DFT results

Crystal, Space group, Method, Result, experiment
Mg2TeSe, #160, Boltzmann equation in r²SCAN+rVV10, "relative coherence contribution to the lattice thermal conductivity at room temperature (BTE, r2SCAN) 0.51 %; ratio of maximum to minimum directional lattice thermal conductivity at room temperature from the Boltzmann transport equation with the r2SCAN functional 1.25; lattice thermal conductivity along the least conductive direction at room temperature (dispersion-corrected r2SCAN) 10.3 W m-1 K-1; ⟨Γ/ω⟩ (phonon BTE, r2SCAN, 300 K) 0.85 %; r2SCAN BTE lattice thermal conductivity at room temperature, averaged over x, y and z 12.09 W m-1 K-1", -
La2N2S, C2/c, Boltzmann equation in r²SCAN+rVV10, "relative coherence contribution to the lattice thermal conductivity at room temperature (BTE, r2SCAN) 3.71 %; ratio of maximum to minimum directional lattice thermal conductivity at room temperature from the Boltzmann transport equation with the r2SCAN functional 1.28; worst-direction phonon thermal conductivity k_ph at room temperature (Boltzmann transport, r2SCAN) 3.69 W m-1 K-1; ⟨Γ/ω⟩ (phonon BTE, r2SCAN, 300 K) 2.04 %; r2SCAN BTE lattice thermal conductivity at room temperature, averaged over x, y and z 4.19 W m-1 K-1", -
Sc2GeS, #166, Boltzmann equation in r²SCAN, "relative coherence contribution to the lattice thermal conductivity at room temperature (BTE, r2SCAN) 1.06 %; mean phonon Γ/ω (r2SCAN, 300 K) 0.7 %", -
BaMg2O3, Immm, Boltzmann equation in r²SCAN, "relative coherence contribution to the lattice thermal conductivity at room temperature (BTE, r2SCAN) 4.06 %; ratio of maximum to minimum directional lattice thermal conductivity at room temperature from the Boltzmann transport equation with the r2SCAN functional 1.41; worst-direction phonon thermal conductivity k_ph at room temperature (Boltzmann transport, r2SCAN) 7.90 W m-1 K-1; mean phonon Γ/ω (r2SCAN, 300 K) 1.8 %; κ_l,avg at room temperature (r²SCAN) 9.53 W m-1 K-1", -
CdBe3S4, #160, Boltzmann equation in r²SCAN, "relative coherence contribution to the lattice thermal conductivity at room temperature (BTE, r2SCAN) 1.00 %; ratio of maximum to minimum directional lattice thermal conductivity at room temperature from the Boltzmann transport equation with the r2SCAN functional 2.38; worst-direction phonon thermal conductivity k_ph at room temperature (Boltzmann transport, r2SCAN) 8.56 W m-1 K-1; ⟨Γ/ω⟩ (phonon BTE, r2SCAN, 300 K) 1.00 %; κ_l,avg at room temperature (r²SCAN) 16.4 W m-1 K-1", -
pyrite-type MgSe2, -, Boltzmann equation in r²SCAN+rVV10, "relative coherence contribution to the lattice thermal conductivity at room temperature (BTE, r2SCAN) 1.83 %; ratio of maximum to minimum directional lattice thermal conductivity at room temperature from the Boltzmann transport equation with the r2SCAN functional 1.00; worst-direction phonon thermal conductivity k_ph at room temperature (Boltzmann transport, r2SCAN) 7.39 W m-1 K-1; ⟨Γ/ω⟩ (phonon BTE, r2SCAN, 300 K) 1.12 %; r2SCAN BTE lattice thermal conductivity at room temperature, averaged over x, y and z 7.39 W m-1 K-1", -
Al2SbP, R3m, Boltzmann equation in r²SCAN, "relative coherence contribution to the lattice thermal conductivity at room temperature (BTE, r2SCAN) 0.15 %; ratio of maximum to minimum directional lattice thermal conductivity at room temperature from the Boltzmann transport equation with the r2SCAN functional 1.42; worst-direction phonon thermal conductivity k_ph at room temperature (Boltzmann transport, r2SCAN) 29.57 W m-1 K-1; ⟨Γ/ω⟩ (phonon BTE, r2SCAN, 300 K) 0.41 %; κ_l,avg at room temperature (r²SCAN) 37.9 W m-1 K-1", -
HgSiSb2, #122, Boltzmann equation in r²SCAN+rVV10, "relative coherence contribution to the lattice thermal conductivity at room temperature (BTE, r2SCAN) 6.08 %; ⟨Γ/ω⟩ (phonon BTE, r2SCAN, 300 K) 2.50 %", -
LaY3S6, #148, Boltzmann equation in r²SCAN+rVV10, "relative coherence contribution to the lattice thermal conductivity at room temperature (BTE, r2SCAN) 13.14 %; ratio of maximum to minimum directional lattice thermal conductivity at room temperature from the Boltzmann transport equation with the r2SCAN functional 1.16; worst-direction phonon thermal conductivity k_ph at room temperature (Boltzmann transport, r2SCAN) 2.09 W m-1 K-1; ⟨Γ/ω⟩ (phonon BTE, r2SCAN, 300 K) 2.06 %; average κ_lat (r2SCAN+vdW, 300 K) 2.2 W m-1 K-1", -
RuAsTe, #14, Boltzmann equation in r²SCAN+rVV10, "relative coherence contribution to the lattice thermal conductivity at room temperature (BTE, r2SCAN) 0.46 %; ratio of maximum to minimum directional lattice thermal conductivity at room temperature from the Boltzmann transport equation with the r2SCAN functional 1.17; worst-direction phonon thermal conductivity k_ph at room temperature (Boltzmann transport, r2SCAN) 22.07 W m-1 K-1; ⟨Γ/ω⟩ (phonon BTE, r2SCAN, 300 K) 0.19 %; average κ_lat (r2SCAN+vdW, 300 K) 24.23 W m-1 K-1", -
PrInTe2, R-3m, Boltzmann equation in r²SCAN+rVV10, "relative coherence contribution to the lattice thermal conductivity at room temperature (BTE, r2SCAN) 7.00 %; ⟨Γ/ω⟩ (phonon BTE, r2SCAN, 300 K) 3.30 %", -
GaAl3P4, #215, Boltzmann equation in r²SCAN, "relative coherence contribution to the lattice thermal conductivity at room temperature (BTE, r2SCAN) 1.00 %; ratio of maximum to minimum directional lattice thermal conductivity at room temperature from the Boltzmann transport equation with the r2SCAN functional 1.00; worst-direction phonon thermal conductivity k_ph at room temperature (Boltzmann transport, r2SCAN) 48.99 W m-1 K-1; ⟨Γ/ω⟩ (phonon BTE, r2SCAN, 300 K) 0.40 %; κ_l,avg at room temperature (r²SCAN) 48.99 W m-1 K-1", -
HoMoN2, #62, Boltzmann equation in r²SCAN, "relative coherence contribution to the lattice thermal conductivity at room temperature (BTE, r2SCAN) 0.75 %; mean phonon Γ/ω (r2SCAN, 300 K) 0.6 %", -
AgMgAlTe3, #8, Boltzmann equation in r²SCAN+rVV10, "relative coherence contribution to the lattice thermal conductivity at room temperature (BTE, r2SCAN) 2.84 %; ratio of maximum to minimum directional lattice thermal conductivity at room temperature from the Boltzmann transport equation with the r2SCAN functional 1.57; worst-direction phonon thermal conductivity k_ph at room temperature (Boltzmann transport, r2SCAN) 1.79 W m-1 K-1; ⟨Γ/ω⟩ (phonon BTE, r2SCAN, 300 K) 2.40 %; average κ_lat (r2SCAN+vdW, 300 K) 2.2 W m-1 K-1", -
lapieite (CuNiSbS3), -, Boltzmann equation in r²SCAN+rVV10, "relative coherence contribution to the lattice thermal conductivity at room temperature (BTE, r2SCAN) 5.41 %; ratio of maximum to minimum directional lattice thermal conductivity at room temperature from the Boltzmann transport equation with the r2SCAN functional 1.68; worst-direction phonon thermal conductivity k_ph at room temperature (Boltzmann transport, r2SCAN) 2.22 W m-1 K-1; ⟨Γ/ω⟩ (phonon BTE, r2SCAN, 300 K) 1.71 %; r2SCAN BTE lattice thermal conductivity at room temperature, averaged over x, y and z 2.73 W m-1 K-1", -
brownmillerite Sr2In2O5, -, Boltzmann equation in r²SCAN, "relative coherence contribution to the lattice thermal conductivity at room temperature (BTE, r2SCAN) 18.55 %; ratio of maximum to minimum directional lattice thermal conductivity at room temperature from the Boltzmann transport equation with the r2SCAN functional 1.09; worst-direction phonon thermal conductivity k_ph at room temperature (Boltzmann transport, r2SCAN) 2.39 W m-1 K-1; ⟨Γ/ω⟩ (phonon BTE, r2SCAN, 300 K) 4.05 %; κ_l,avg at room temperature (r²SCAN) 2.5 W m-1 K-1", -
ZnCN2, #122, Boltzmann equation in r²SCAN+rVV10, "relative coherence contribution to the lattice thermal conductivity at room temperature (BTE, r2SCAN) 8.75 %; ratio of maximum to minimum directional lattice thermal conductivity at room temperature from the Boltzmann transport equation with the r2SCAN functional 1.28; worst-direction phonon thermal conductivity k_ph at room temperature (Boltzmann transport, r2SCAN) 4.87 W m-1 K-1; ⟨Γ/ω⟩ (phonon BTE, r2SCAN, 300 K) 2.66 %; r2SCAN BTE lattice thermal conductivity at room temperature, averaged over x, y and z 5.32 W m-1 K-1", -
Cu2MgSnSe4, #82, Boltzmann equation in r²SCAN, "relative coherence contribution to the lattice thermal conductivity at room temperature (BTE, r2SCAN) 2.05 %; r2SCAN anisotropy ratio (max/min) of the lattice thermal conductivity κ_L at room temperature 1.05; smallest principal value of the lattice thermal conductivity tensor at room temperature calculated with the r²SCAN functional 4.47 W m-1 K-1; mean phonon Γ/ω (r2SCAN, 300 K) 2.3 %; r2SCAN BTE lattice thermal conductivity at room temperature, averaged over x, y and z 4.55 W m-1 K-1", -
LaNdTe3, #62, Boltzmann equation in r²SCAN+rVV10, "relative coherence contribution to the lattice thermal conductivity at room temperature (BTE, r2SCAN) 9.38 %; ratio of maximum to minimum directional lattice thermal conductivity at room temperature from the Boltzmann transport equation with the r2SCAN functional 1.93; worst-direction phonon thermal conductivity k_ph at room temperature (Boltzmann transport, r2SCAN) 1.12 W m-1 K-1; ⟨Γ/ω⟩ (phonon BTE, r2SCAN, 300 K) 1.24 %; average κ_lat (r2SCAN+vdW, 300 K) 1.64 W m-1 K-1", -
KAlF4, #11, Boltzmann equation in r²SCAN, "relative coherence contribution to the lattice thermal conductivity at room temperature (BTE, r2SCAN) 19.86 %; r2SCAN anisotropy ratio (max/min) of the lattice thermal conductivity κ_L at room temperature 3.41; smallest principal value of the lattice thermal conductivity tensor at room temperature calculated with the r²SCAN functional 1.49 W m-1 K-1; mean phonon Γ/ω (r2SCAN, 300 K) 3.9 %; r2SCAN BTE lattice thermal conductivity at room temperature, averaged over x, y and z 3.57 W m-1 K-1", -
monoclinic Ga2O3, -, Boltzmann equation in r²SCAN, "relative coherence contribution to the lattice thermal conductivity at room temperature (BTE, r2SCAN) 1.76 %; ratio of maximum to minimum directional lattice thermal conductivity at room temperature from the Boltzmann transport equation with the r2SCAN functional 1.65; worst-direction phonon thermal conductivity k_ph at room temperature (Boltzmann transport, r2SCAN) 13.49 W m-1 K-1; ⟨Γ/ω⟩ (phonon BTE, r2SCAN, 300 K) 1.33 %; κ_l,avg at room temperature (r²SCAN) 17.5 W m-1 K-1", thermal conductivity = 0.2 W/(cm K) (β)
Zn4Se3S, R3m, Boltzmann equation in r²SCAN, "relative coherence contribution to the lattice thermal conductivity at room temperature (BTE, r2SCAN) 2.00 %; ratio of maximum to minimum directional lattice thermal conductivity at room temperature from the Boltzmann transport equation with the r2SCAN functional 1.12; worst-direction phonon thermal conductivity k_ph at room temperature (Boltzmann transport, r2SCAN) 14.35 W m-1 K-1; mean phonon Γ/ω (r2SCAN, 300 K) 1.4 %; r2SCAN BTE lattice thermal conductivity at room temperature, averaged over x, y and z 15.46 W m-1 K-1", -
wurtzite MnSe, -, Boltzmann equation in r²SCAN, "relative coherence contribution to the lattice thermal conductivity at room temperature (BTE, r2SCAN) 0.67 %; ⟨Γ/ω⟩ (phonon BTE, r2SCAN, 300 K) 1.62 %", -
Ag3SnTe4, #121, Boltzmann equation in r²SCAN+rVV10, "relative coherence contribution to the lattice thermal conductivity at room temperature (BTE, r2SCAN) 5.90 %; ⟨Γ/ω⟩ (phonon BTE, r2SCAN, 300 K) 4.57 %", -